| Compound | Symmetry | System | Functional | Remark | Result |
|---|---|---|---|---|---|
| Pd3Ni | I4/mmm | (100) surface, 5.7 Å film | HSE03 | doubtful: the cells may be in different spin or electronic states, so their differences needn't come from the stated change | density of states within about 0.2 eV of the Fermi energy 0.397 states/eV per atom; spin polarisation in the vicinity of the Fermi level -41.62 %; largest on-site spin moment 1.536 μB |
| monoclinic germanium dioxide(001) | #14 | 9.6 Å film | MS-B86bl | - | EA 5.0 eV |
| Sc3BiTe2 (scandium bismuth telluride) | #71 | (001) facet, 6.2 Å film | GGA-PBEsol | - | density of states within about 0.2 eV of the Fermi energy 0.619 states/eV per atom |
| Mn5Co6Si | Immm | (001) surface, 17.8 Å film | r2SCAN meta-GGA | - | specific surface energy 2.7 J/m^2 |
| SrGaSb (strontium gallium antimonide) | #62 | (010) facet, 9.7 Å film | HSE06 hybrid DFT | - | EA 3.5 eV |
| La2CuSbS5 | #46 | Bi atom occupying a Sb lattice site (BiSb), 1 in 4 | PBEsol+D3(BJ) | doubtful: it includes the strain energy of another functional's geometry | ΔE_sub -0.1 eV |
| Ca2La2Pd2CuAg | #8 | - | HSE06 hybrid DFT | - | longitudinal sound velocity vl (polycrystalline) 3.532 km/s; vt (polycrystal) 1.789 km/s; ΘD (elastic) 201.8 K |
| La-Pt-Sn compound La2Pt3Sn | #194 | Sb atom occupying a Sn lattice site (SbSn), 1 in 6 | MS0 | - | density of states within about 0.4 eV of the Fermi energy 0.684 states/eV per atom |